Compound	Space group	System	Theory	Remark	Result
monoclinic Ga₂O₃	-	Be_Ga, Ga tetrahedral site, q = +1, defect density 1e20 cm⁻³, without phonon–carrier scattering	r2SCAN + T-matrix and Boltzmann transport	this method missed its lab check on dopants that give free carriers	mean phonon-defect scattering rate at 1.5 THz (mass perturbation only) 0.28 ns⁻¹; mean phonon-defect scattering rate at 2 THz (mass perturbation only) 0.94 ns⁻¹; mean phonon-defect scattering rate at 3 THz (mass perturbation only) 4.1 ns⁻¹; mean phonon-defect scattering rate at 4 THz (mass perturbation only) 16 ns⁻¹; mean phonon-defect scattering rate at 6 THz (mass perturbation only) 45 ns⁻¹
4H-SiC	P6₃mc	K_C, 4H structure, defect on C_h with net charge +1 and 2 unpaired electrons, carrier scattering not included, 1e20 defects per cm³	r2SCAN + T-matrix and Boltzmann transport	this method missed its lab check on dopants that give free carriers; leaves out scattering by the defect's spin or reorientation	mean phonon-defect scattering rate at 2 THz (mass perturbation only) 0.069 ns⁻¹; mean phonon-defect scattering rate at 3 THz (mass perturbation only) 0.39 ns⁻¹; mean phonon-defect scattering rate at 4 THz (mass perturbation only) 1.4 ns⁻¹; mean phonon-defect scattering rate at 6 THz (mass perturbation only) 12 ns⁻¹; mean phonon-defect scattering rate at 8 THz (mass perturbation only) 65 ns⁻¹; mean phonon-defect scattering rate at 12 THz (mass perturbation only) 28 ns⁻¹
ZnInGaO4	R3m	Pt on In's site, ordered model, charge +1, no free-carrier scattering, 1e20 defects/cm³	r2SCAN + T-matrix and Boltzmann transport	this method missed its lab check on dopants that give free carriers; the real, disordered material conducts heat much less well	mean phonon-defect scattering rate at 2 THz (mass perturbation only) 10 ns⁻¹
C	Fd3̄m	Te_C, q = +1, 1 unpaired spin, defect density 1e20 cm⁻³, without phonon-carrier scattering	HSE06 (partly with r2SCAN force constants) + T-matrix and Boltzmann transport	the same calculation in r2SCAN missed its lab check on dopants that give free carriers; leaves out scattering by the defect's spin or reorientation; from a small supercell, whose images affect the defect strongly	mean phonon-defect scattering rate at 4 THz (mass perturbation only) 7.1 ns⁻¹; mean phonon-defect scattering rate at 6 THz (mass perturbation only) 140 ns⁻¹; mean phonon-defect scattering rate at 8 THz (mass perturbation only) 890 ns⁻¹; mean phonon-defect scattering rate at 12 THz (mass perturbation only) 100 ns⁻¹; mean phonon-defect scattering rate at 16 THz (mass perturbation only) 60 ns⁻¹; mean phonon-defect scattering rate at 24 THz (mass perturbation only) 75 ns⁻¹